First-principles data

PBEsol gives Sb substituting for Te in a sheet of Hf2S3Te (1 in 6) a ΔE$_{sub}$ of 1.4 eV.
PBEsol gives La substituting for Y (13-fold site) in MgY2 (P4/mmm) (1 in 16) a ΔE$_{sub}$ of 0.0 eV.
LDA gives S on the Br site in Rb$_{2}$SeBr$_{4}$ (I4/mmm, no. 139) (1 in 16) (remark: doubtful: it includes the strain energy of another functional's geometry) a ΔE$_{sub}$ of 1.7 eV.
LDA predicts that Cu on the Hf site (13-fold site) in hafnium telluride Hf$_{3}$Te$_{2}$ (I4/mmm, no. 139) (1 in 15) (remark: doubtful: it includes the strain energy of another functional's geometry) has a ΔE$_{sub}$ of 1.7 eV.